DFT results

We ran SCAN on tetragonal MnSn2 [I4/mcm] (uniaxially strained by +2.4% along [001], zero transverse strain) and found that its density of states within about 0.2 eV of the Fermi level is 0.493 states/eV per atom, its spin polarisation near the Fermi level is -13.55 % and its largest spin moment on one atom is 2.778 μB. In experiments on unstrained MnSn2 (tetragonal, I4/mcm), the ordered moment is 2.3 μB (for Mn, neutron diffraction).

We ran DFT (r2SCAN) on monoclinic Ba4NiAu [C2/m] and found that its density of states within about 0.2 eV of the Fermi level is 0.723 states/eV per atom, its shear modulus (Hill average) is 5.73 GPa, its Young's modulus (Hill average) is 14.94 GPa, its Poisson's ratio (Hill average) is 0.303, its longitudinal speed of sound in a polycrystal is 2.072 km/s and its transverse speed of sound in a polycrystal is 1.102 km/s.

When trigonal Re2MoSe4Te2 [P3m1] is calculated with r2SCAN+rVV10, the density of states within about 0.2 eV of the Fermi level is 0.494 states/eV per atom.

When tetragonal Y4LuP5 [I4/m] ((001) in-plane biaxial strain of +3%) is calculated with OFR2, the density of states within about 0.2 eV of the Fermi level is 0.087 states/eV per atom, the energy relative to the unstrained cell is 26.14 meV/atom and the mean in-plane stress, positive in tension is 6.092 GPa.

When orthorhombic YAu2Zn5 [Immm] (+1.5% biaxial (001) strain at constant perpendicular cell length) is calculated with DFT-PBEsol, the density of states within about 0.2 eV of the Fermi level is 0.368 states/eV per atom, the energy relative to the unstrained cell is 4.201 meV/atom and the mean in-plane stress, positive in tension is 2.756 GPa.

When TaNbPd4 [Cmmm] (+2% biaxial strain in the (001) plane, other dimensions held) is calculated with DFT-PBEsol, the density of states within about 0.2 eV of the Fermi level is 0.643 states/eV per atom, the energy relative to the unstrained cell is 19.72 meV/atom and the mean in-plane stress, positive in tension is 9.546 GPa.

When tetragonal TiTa4Re5 [P4/mmm] is calculated with DFT-PBEsol, the density of states within about 0.2 eV of the Fermi level is 0.484 states/eV per atom, the shear modulus (Hill average) is 135.6 GPa, the Young's modulus (Hill average) is 351.4 GPa, the elastic constant C11 is 495.1 GPa, the elastic constant C12 is 185.0 GPa and the elastic constant C13 is 183.4 GPa.

We ran hybrid DFT (HSE06) on CsCl-type TiNi and found that its density of states within about 0.2 eV of the Fermi level is 0.834 states/eV per atom and its mean Fermi velocity is 4.782 10⁵ m/s.

We ran LDA (VWN) on Co6RhNi [Pmm2] and found that its density of states within about 0.2 eV of the Fermi level is 1.061 states/eV per atom, its spin polarisation near the Fermi level is -42.35 % and its largest spin moment on one atom is 1.718 μB.

We ran rev-vdW-DF2 on trigonal SnPtS3Te [P3m1] (uniaxially strained by +1.6% along [11-20], zero transverse strain) and found that its density of states within about 0.2 eV of the Fermi level is 0.383 states/eV per atom, its energy relative to the unstrained cell is 1.438 meV/atom and its uniaxial stress, positive in tension is 1.530 GPa.

When orthorhombic CaAg2 [Imma] ((001) in-plane biaxial strain of -1%) is calculated with mBEEF (remark: doubtful: the k-mesh, or the interpolation on it, may be too coarse), the density of states within about 0.2 eV of the Fermi level is 0.360 states/eV per atom.

When hexagonal Y3FeAl5 [P-62m] is calculated with HISS (remark: not the ground state), the density of states within about 0.2 eV of the Fermi level is 0.274 states/eV per atom, the spin polarisation near the Fermi level is -4.47 % and the largest spin moment on one atom is 3.086 μB.

When orthorhombic TaNbPt [Fmmm] (in the unit cell of TaNbNi) is calculated with HSEsol, the density of states within about 0.2 eV of the Fermi level is 0.600 states/eV per atom.

We ran hybrid DFT (HSE06) on HfV2SiC4 [P3m1] and found that its density of states within about 0.2 eV of the Fermi level is 0.208 states/eV per atom.

We ran MS0 on HfTa2NbC3 [R3m] and found that its density of states within about 0.2 eV of the Fermi level is 0.507 states/eV per atom.

When PdAuAg2Sn6 [P2] (+0.8% uniaxial strain along [100]) is calculated with DFT-PBEsol, the density of states within about 0.2 eV of the Fermi level is 0.404 states/eV per atom, the energy relative to the unstrained cell is 0.180 meV/atom and the uniaxial stress, positive in tension is 0.307 GPa.